Simulation summary

1. cesium indium molybdenum oxide (CsInMo2O8) (P-3m1, No. 164), under uniaxial strain of +1.2% in the [11-20] direction: HSE06 calculated E_gap 5.82 eV